CrIrBe4 (F-43m) by r2SCAN => absorption of a small sphere in water (400 to 700 nm) 9.0 μm²/μm³, absorption of a small sphere in water (700 to 1350 nm) 5.1 μm²/μm³
W₂Ni₂₁B₆ (Fm-3m, No. 225) by r2SCAN => absorption of a small sphere in water (400 to 700 nm) 14 μm²/μm³, absorption of a small sphere in water (700 to 1350 nm) 4.3 μm²/μm³
Zr₃Ag₂Al₇ (R-3m, No. 166) by r2SCAN => absorption of a small sphere in water (400 to 700 nm) 11 μm²/μm³, absorption of a small sphere in water (700 to 1350 nm) 4.2 μm²/μm³
Zr₆CuO (P-1, No. 2) by r2SCAN => absorption of a small sphere in water (400 to 700 nm) 14 μm²/μm³, absorption of a small sphere in water (700 to 1350 nm) 4.7 μm²/μm³